First-principles data

* FeSrBaO4 (Cmcm), neutral interstitial F (F_i), 28 atoms per supercell: HSE06 (remark: doubtful: the cells may differ in a second way, such as a distortion that only some of them made, so their differences needn't come from the stated change) mean density of states in a window of roughly ±0.4 eV centred on EF 0.004 states/eV per atom